{"formula": "MnPt8", "sg": "I4/mmm", "xc": "PBEsol+SOC", "magnetic moment per atom [μ_B/atom]": 0.50}